Computed values

We ran r2SCAN-D4//ωB97X-D3(BJ) on the gas-phase dissociative ionization e⁻ + MoCp(OH)2 → MoCp(OH)⁺ + OH + 2 e⁻ (remark: not checked against measurements; a ground state's spin is unsure) and found that its thermodynamic threshold energy at 0 K is 9.78 eV. When dissociative electron attachment to gas-phase CF3Br yielding F⁻ and CF2Br is calculated with ωB97M-V//ωB97X-D3(BJ) (remark: not checked against measurements), the thermodynamic threshold energy at 0 K is 1.91 eV. We ran B2GP-PLYP-D3(BJ)//ωB97X-D3(BJ) on the gas-phase dissociative ionization e⁻ + SiH2(py) → SiH(py)⁺ + H + 2 e⁻ (py: pyridine) (remark: not checked against measurements) and found that its thermodynamic threshold energy at 0 K is 8.84 eV. We ran r2SCAN-D4//ωB97X-D3(BJ) on the gas-phase dissociative ionization e⁻ + Rh(Me-amd)(C2H4)2 → Rh(C2H4)2 + Me-amd⁺ (rearranged) + 2 e⁻ (Me-amd: N,N'-dimethylacetamidinato) (remark: not checked against measurements) and found that its thermodynamic threshold energy at 0 K is 11.55 eV. We ran PBE0-D3(BJ)//ωB97X-D3(BJ) on the gas-phase ion-pair formation e⁻ + ZrCl3(NMe2) → ZrCl3⁻ + NMe2⁺ + e⁻ (remark: not checked against measurements; a ground state's spin is unsure; the ion is taken intact, though it has a lower isomer) and found that its thermodynamic threshold energy at 0 K is 11.16 eV. When the gas-phase dissociative ionization e⁻ + Se(SiMe3)F → SeF⁺ + SiMe3 + 2 e⁻ is calculated with PBE0-D3(BJ)//ωB97X-D3(BJ) (remark: not checked against measurements), the thermodynamic threshold energy at 0 K is 13.07 eV. We ran r2SCAN-D4//ωB97X-D3(BJ) on the gas-phase electron-impact dissociative ionization CF3CHF + e⁻ → H⁺ + CF3CF + 2e⁻ (parent molecule: 1,2,2,2-tetrafluoroethyl radical) (remark: not checked against measurements) and found that its thermodynamic threshold energy at 0 K is 18.00 eV. When the gas-phase EI fragmentation PtOBr + e⁻ → [PtBr]⁺ + O + 2e⁻ is calculated with B2GP-PLYP-D3(BJ)//ωB97X-D3(BJ) (remark: not checked against measurements; a ground state's spin is unsure), the thermodynamic threshold energy at 0 K is 13.14 eV. We ran PBE0-D3(BJ)//ωB97X-D3(BJ) on the electron-attachment-induced fragmentation of vapor-phase MoCl5(SH) into MoCl4(SH)⁻ and neutral Cl (remark: not checked against measurements) and found that its thermodynamic threshold energy at 0 K is -2.78 eV. When the gas-phase EI fragmentation GeH2(CF3) + e⁻ → [GeH(CF3)]⁺ + H + 2e⁻ is calculated with ωB97M-V//ωB97X-D3(BJ) (remark: not checked against measurements), the thermodynamic threshold energy at 0 K is 11.66 eV. We ran r2SCAN-D4//ωB97X-D3(BJ) on the gas-phase ion-pair formation e⁻ + AlMe2(CH2SiMe3) → AlMe2⁺ + CH2SiMe3⁻ + e⁻ (remark: not checked against measurements) and found that its thermodynamic threshold energy at 0 K is 8.91 eV. We ran PBE0-D3(BJ)//ωB97X-D3(BJ) on the gas-phase dissociative ionization e⁻ + BHEt2 → BHEt + C2H5⁺ + 2 e⁻ (remark: not checked against measurements) and found that its thermodynamic threshold energy at 0 K is 12.32 eV. We ran ωB97M-V//ωB97X-D3(BJ) on the electron-attachment-induced fragmentation of vapor-phase MoCl4I into MoCl3I⁻ and neutral Cl (remark: not checked against measurements) and found that its thermodynamic threshold energy at 0 K is -1.29 eV. When the Ir⁺ + Cl⁻ ion-pair channel in gas-phase electron–IrCl collisions is calculated with ωB97M-V//ωB97X-D3(BJ) (remark: not checked against measurements; a ground state's spin is unsure), the thermodynamic threshold energy at 0 K is 8.88 eV. When the gas-phase dissociative ionization e⁻ + Nb(NtBu)(NEt2)3 → Nb(NtBu)(NEt2)2 + NEt2⁺ (rearranged) + 2 e⁻ is calculated with B2GP-PLYP-D3(BJ)//ωB97X-D3(BJ) (remark: not checked against measurements), the thermodynamic threshold energy at 0 K is 8.82 eV. When dissociative ionization of gaseous CF3CO by electron impact to give CF3 + CO⁺ + 2 e⁻ (parent molecule: trifluoroacetyl radical) is calculated with ωB97M-V//ωB97X-D3(BJ) (remark: not checked against measurements), the thermodynamic threshold energy at 0 K is 14.49 eV. When the polar dissociation of an isolated SiFClBrI molecule to SiFBrI⁺ and Cl⁻ by electron impact is calculated with PBE0-D3(BJ)//ωB97X-D3(BJ) (remark: not checked against measurements), the thermodynamic threshold energy at 0 K is 8.79 eV. When the gas-phase dissociative ionization e⁻ + InMe(OMe) → InMe⁺ + OCH3 + 2 e⁻ is calculated with ωB97M-V//ωB97X-D3(BJ) (remark: not checked against measurements), the thermodynamic threshold energy at 0 K is 9.20 eV. When the gas-phase ion-pair formation e⁻ + Ir(EtCp)(C2H4) → Ir(C2H4)⁺ + EtCp⁻ + e⁻ is calculated with PBE0-D3(BJ)//ωB97X-D3(BJ) (remark: not checked against measurements), the thermodynamic threshold energy at 0 K is 9.84 eV. When the gas-phase dissociative electron attachment e⁻ + EtPO3H2 → CH3CHP(O)(OH)2 + H⁻ (parent molecule: ethylphosphonic acid) is calculated with PBE0-D3(BJ)//ωB97X-D3(BJ) (remark: not checked against measurements), the thermodynamic threshold energy at 0 K is 3.46 eV. When dissociative electron attachment to gas-phase HfCl4(AsH3) yielding Cl⁻ and HfCl3(AsH3) is calculated with PBE0-D3(BJ)//ωB97X-D3(BJ) (remark: not checked against measurements), the thermodynamic threshold energy at 0 K is 1.54 eV. When the gas-phase dissociative electron attachment e⁻ + OsMe → Os⁻ + CH3 is calculated with B2GP-PLYP-D3(BJ)//ωB97X-D3(BJ) (remark: not checked against measurements), the thermodynamic threshold energy at 0 K is 1.59 eV. When the gas-phase dissociative electron attachment e⁻ + GaCl2(OH2) → GaCl2⁻ + H2O is calculated with CCSD(T)//ωB97X-D3(BJ) (remark: not checked against measurements), the thermodynamic threshold energy at 0 K is -2.52 eV. When dissociative electron attachment to gas-phase SiHF2 yielding H⁻ and SiF2 is calculated with PBE0-D3(BJ)//ωB97X-D3(BJ) (remark: not checked against measurements), the thermodynamic threshold energy at 0 K is 1.24 eV. We ran PBE0-D3(BJ)//ωB97X-D3(BJ) on the gas-phase dissociative ionization e⁻ + RuCl2Br2 → RuCl2Br + Br⁺ + 2 e⁻ (remark: not checked against measurements) and found that its thermodynamic threshold energy at 0 K is 13.72 eV. When the gas-phase dissociative electron attachment e⁻ + Mo(CO)2(PF3) → Mo(CO)2⁻ + PF3 is calculated with B2GP-PLYP-D3(BJ)//ωB97X-D3(BJ) (remark: not checked against measurements), the thermodynamic threshold energy at 0 K is 1.34 eV. We ran r2SCAN-D4//ωB97X-D3(BJ) on dissociative electron attachment to gas-phase GeHF2Cl yielding Cl⁻ and GeHF2 (remark: not checked against measurements) and found that its thermodynamic threshold energy at 0 K is 0.48 eV. When the gas-phase dissociative electron attachment e⁻ + SiCl(OMe) → SiCl⁻ + OCH3 is calculated with r2SCAN-D4//ωB97X-D3(BJ) (remark: not checked against measurements), the thermodynamic threshold energy at 0 K is 3.18 eV. We ran PBE0-D3(BJ)//ωB97X-D3(BJ) on the electron-attachment-induced fragmentation of vapor-phase GaF2Br into GaFBr⁻ and neutral F (remark: not checked against measurements) and found that its thermodynamic threshold energy at 0 K is 2.00 eV. We ran PBE0-D3(BJ)//ωB97X-D3(BJ) on the gas-phase dissociative ionization e⁻ + BMe2(OH2) → BMe(OH2)⁺ + CH3 + 2 e⁻ (remark: not checked against measurements) and found that its thermodynamic threshold energy at 0 K is 9.60 eV. When the gas-phase ion-pair formation e⁻ + CuCl(OH2) → Cu(OH2)⁺ + Cl⁻ + e⁻ is calculated with r2SCAN-D4//ωB97X-D3(BJ) (remark: not checked against measurements), the thermodynamic threshold energy at 0 K is 7.79 eV. We ran CCSD(T)//ωB97X-D3(BJ) on the gas-phase dissociative electron attachment e⁻ + SeH(NCO) → SeH⁻ + NCO (remark: not checked against measurements) and found that its thermodynamic threshold energy at 0 K is 0.35 eV.